Crystal; Space group; Case; Theory; Remark; γ_surf [J/m^2]
LiHf2N3; Cmcm, #63; (001) surface; r2SCAN; -; 1.20
δ′-NbN; -; (10-10) surface; r2SCAN; -; 2.47
inverse Heusler Fe2CoGa; -; (311) surface; r2SCAN; -; 2.02
GeTe; Cmcm; (130) surface; r2SCAN+D4; -; 0.24
SrSn3Se4; R-3m, #166; (01-15) surface; r2SCAN+rVV10; -; 0.35
CuMg2InSe4; Pmn21, #31; (010) surface; r2SCAN; -; 0.44
MgMnCr4O8; F-43m; (311) surface; r2SCAN+U; may be polar; 1.96
Zr3SnO8; P-43m, #215; (110) surface; r2SCAN+rVV10; -; 2.22
ScNi4In; F-43m, #216; (210) surface, non-spin-polarized; r2SCAN+rVV10; -; 2.30
BiSc3Te2; R-3m, #166; (01-18) surface; r2SCAN+rVV10; -; 0.83
Hf5Ge3; I4/mcm, #140; (112) surface; r2SCAN; -; 1.85
Ca4Cu3Mn2O4S4; Ibam, #72; (001) surface; r2SCAN; -; 0.72
Cu3AsSeS3; Cm, #8; (20-1) surface; r2SCAN; -; 0.33
ordered InSe0.75S0.25; R3m, #160; (01-18) surface; r2SCAN+rVV10; may be polar; 0.51
ZrW7; P4/mmm; (312) surface; r2SCAN; -; 3.40
ordered MgTe0.75S0.25; Pmm2, #25; (122) surface; r2SCAN; -; 0.41
Ba2Zn3As2O2; I4/mmm, #139; (116) surface; r2SCAN; -; 0.72
AgGa2AsSe2; I-4m2, #119; (001) surface; r2SCAN+rVV10; -; 0.46
Cu2MnSiS4; I-4, #82; (211) surface; r2SCAN; may be polar; 0.64
BaHgO2; R-3m, #166; (01-12) surface; r2SCAN+rVV10; -; 0.40
ZnCr2Te4; Fd-3m, #227; (111) surface; r2SCAN; -; 0.54
YCo5; P6/mmm; (20-21) surface; r2SCAN; -; 2.08
Cd2GeSiAs4; I-4; (114) surface; r2SCAN+rVV10; -; 0.83
CaHf(BO3)2; R-3; (10-14) surface; r2SCAN; -; 0.98